Simulation summary

When the gas-phase protolysis AlF3 + HI → AlF2I + HF is calculated with ωB97M-V//ωB97X-D3(BJ), the enthalpy change from reactants to products at 298 K is 37.6 kJ/mol, the ΔG_rxn (100 °C, 1 bar) is 34.5 kJ/mol, the ΔG_rxn (200 °C, 1 bar) is 33.7 kJ/mol, the ΔG_rxn (300 °C, 1 bar) is 32.8 kJ/mol and the ΔG_rxn (400 °C, 1 bar) is 31.8 kJ/mol. When the gas-phase addition MoO2I2 + NH3 → Mo(NH2O)(OH)I2 is calculated with CCSD(T)//ωB97X-D3(BJ) (remark: not checked against measurements), the enthalpy change from reactants to products at 298 K is 217.1 kJ/mol. When the gas-phase reaction Al(CH3CH(CH3)O)(CH3)2 + Si(O)(OSiH3)3 → Al(CH3CH(CH2)O)(CH3)2 + Si(OH)(OSiH3)3 (second reactant: a molecular model of a non-bridging oxygen, which is an Si-O radical; surface modeled: silica) is calculated with PW6B95-D3(BJ)//ωB97X-D3(BJ) (remark: not checked against measurements; the pair has a much lower bound form, so the molecule may stay on the site instead), the enthalpy change from reactants to products at 298 K is -75.0 kJ/mol. When Rh(acac) + NH3 → RhH(acac)(NH2) (oxidative addition, gas phase) (acac: acetylacetonate) is calculated with PBE0-D3(BJ)//ωB97X-D3(BJ) (remark: the same calculation in ωB97M-V missed its lab check on transition metals' reaction enthalpies; a ground state's spin is unsure), the enthalpy change from reactants to products at 298 K is -73.7 kJ/mol. When the gas-phase reaction HfCl3(NEtMe) → HfHCl3 + MeN=CHMe is calculated with ωB97M(2)//PBE0-D3(BJ) (remark: not checked against measurements), the reaction enthalpy change, ΔH_rxn (298 K) is 218.1 kJ/mol. We ran optB88-vdW//PBE0-D3(BJ) on the gas-phase reaction Rh(EtCp)(cod) → Rh(CH3)(cod) + cyclo[C(CH2)CHCHCHCH] (cod: 1,5-cyclooctadiene) (remark: not checked against measurements) and found that its molar enthalpy of reaction at 298 K is 282.4 kJ/mol. We ran PW6B95-D3(BJ)//ωB97X-D3(BJ) on Mo(CO)5 + Si2H6 → Mo(SiH3)2(CO)5 (gas phase, oxidative addition) (remark: the same calculation in ωB97M-V missed its lab check on transition metals' reaction enthalpies; the bond is only partly broken in the product) and found that its enthalpy change from reactants to products at 298 K is -63.9 kJ/mol. We ran r²SCAN-D4//PBE0-D3(BJ) on the gas-phase reaction SnMe3(OiPr) → SnHMe3 + Me2CO (remark: not checked against measurements) and found that its reaction enthalpy change, ΔH_rxn (298 K) is 81.6 kJ/mol. We ran ωB97M(2)//PBE0-D3(BJ) on the gas-phase reaction AlH2(dmap) → AlH2(CH3NCH2CH(CH3)O) + CH3 (dmap: 1-dimethylamino-2-propoxide) (remark: not checked against measurements) and found that its molar enthalpy of reaction at 298 K is 336.6 kJ/mol. We ran CCSD(T)//PBE0-D3(BJ) on the gas-phase reaction Rh(EtCp)(chd) + NH3 → Rh(NH2)(chd) + EtCpH (chd: 1,3-cyclohexadiene) (remark: not checked against measurements) and found that its reaction enthalpy change, ΔH_rxn (298 K) is 211.7 kJ/mol. When the gas-phase reaction CH3CHCHN(CH3)CH3 → CH3N(CH3)CHCHCH2 + H is calculated with rev-vdW-DF2//PBE0-D3(BJ) (remark: not checked against measurements), the molar enthalpy of reaction at 298 K is 340.3 kJ/mol. When the gas-phase reaction SiH2I2 + NH3 → SiHI2(NH2) + H2 is calculated with r²SCAN-D4//PBE0-D3(BJ), the reaction enthalpy change, ΔH_rxn (298 K) is -54.4 kJ/mol. When the gas-phase reaction MoO2I → MoO2 + I is calculated with rev-vdW-DF2//PBE0-D3(BJ) (remark: not checked against measurements), the molar enthalpy of reaction at 298 K is 317.5 kJ/mol. When the gas-phase oxidative addition MoI4 + HCl → MoHClI4 is calculated with PBE0-D3(BJ)//ωB97X-D3(BJ) (remark: the same calculation in ωB97M-V missed its lab check on transition metals' reaction enthalpies), the enthalpy change from reactants to products at 298 K is 92.3 kJ/mol. When the gas-phase reaction Al(CH3CH(CH2)CH3)2Cl → Al(CH3CH(CH2)CH3)(CH3)Cl + CH3CHCH2 is calculated with ωB97M-V//PBE0-D3(BJ) (remark: not checked against measurements), the molar enthalpy of reaction at 298 K is 80.0 kJ/mol. We ran CCSD(T)//PBE0-D3(BJ) on the gas-phase reaction B(NEtMe)3 + H2S → B(NEtMe)2(SH) + HNEtMe (remark: not checked against measurements) and found that its reaction enthalpy change, ΔH_rxn (298 K) is 20.1 kJ/mol.